mBJ gives Pb2ZrHfO6 (P4mm) a reciprocal of the direction-averaged inverse hole effective mass of 0.674 m_0.
DFT (PBE) gives KYSn2O6 (P4/mmm) a reciprocal of the direction-averaged inverse hole effective mass of 1.701 m_0.
PBE+U predicts that KScTi<sub>2</sub>O<sub>6</sub> (Pmm2, orthorhombic) has a reciprocal of the direction-averaged inverse hole effective mass of 2.181 m_0.
PBE+D3 predicts that anti-Ruddlesden–Popper Ca4As2O (I4/mmm) has a reciprocal of the direction-averaged inverse hole effective mass of 0.334 m_0.
r2SCAN+rVV10 gives ordered Zr<sub>0.25</sub>Ti<sub>0.75</sub>O<sub>2</sub> (C222, orthorhombic) (+1.5% uniaxial strain along [010], other dimensions held) (remark: doubtful) a reciprocal of the direction-averaged inverse hole effective mass of 2.574 m_0.
DFT (PBE) gives ordered LiPTe1.5S1.5 (No. 8) (remark: doubtful) a reciprocal of the direction-averaged inverse hole effective mass of 0.709 m_0.
mBJ gives double perovskite strontium magnesium tungstate (I4/m, tetragonal) (at 20 GPa) (remark: doubtful) a reciprocal of the direction-averaged inverse hole effective mass of 2.259 m_0.
DFT-LDA gives KAgIn<sub>2</sub>Te<sub>4</sub> (I-4, tetragonal) (remark: doubtful) a reciprocal of the direction-averaged inverse hole effective mass of 0.216 m_0.
DFT (PBEsol) gives Cd<sub>2</sub>PbSe<sub>3</sub> (I-4m2, tetragonal) (remark: doubtful) a reciprocal of the direction-averaged inverse hole effective mass of 0.390 m_0.
DFT (PBE) predicts that CdSc<sub>2</sub>Te<sub>4</sub> (I-4, tetragonal) has a reciprocal of the direction-averaged inverse hole effective mass of 2.486 m_0.
Experiment gives SiC (6H, P63mc) a hole mass of 1 m_e (p-type, Hall measurements). GFN1-xTB (tight binding) gives 19H-SiC (P3m1) (+2.25% biaxial strain in the (11-20) plane) a reciprocal of the direction-averaged inverse hole effective mass of 1.117 m_0.
mBJ predicts that magnesium germanium nitride (P3m1, trigonal) (remark: doubtful) has a reciprocal of the direction-averaged inverse hole effective mass of 1.008 m_0.
GLLB-SC gives Al<sub>7</sub>Ga<sub>2</sub>P<sub>3</sub>As<sub>6</sub> (Cm, monoclinic) (-1.5% uniaxial strain along [100]) a reciprocal of the direction-averaged inverse hole effective mass of 0.286 m_0.
SCAN gives titanium orthosilicate (P2, monoclinic) (-2.4% uniaxial strain along [010]) (remark: doubtful) a reciprocal of the direction-averaged inverse hole effective mass of 2.153 m_0.
DFT-LDA gives CaNb2O6 (Pbcn) (+0.75% biaxial strain in the (001) plane) (remark: doubtful) a reciprocal of the direction-averaged inverse hole effective mass of 2.157 m_0.
PBE+D3(BJ) predicts that PbSnP2 (R3m) (+1.5% biaxial strain in the (0001) plane) has a reciprocal of the direction-averaged inverse hole effective mass of 0.414 m_0, a strain energy of 3.159 meV per atom and an average of the two in-plane principal stresses (tension taken as positive) of 1.100 GPa.